First-principles data

DFT (r2SCAN) run on AgGa3Al2 [C2/m] finished: R(450 nm) = 87 %, R(550 nm) = 86 %, R(633 nm) = 87 %, R(650 nm) = 87 %